DFT results

## Zr3InN (space group Pm-3m), elements: metals
DFT (r2SCAN) results
lowest formation energy of an A_B + B_A antisite defect pair: 1.99 eV

## LaCoIn4 (space group Cmcm)
DFT (r2SCAN) results
atomic volume: 23.1 A^3/atom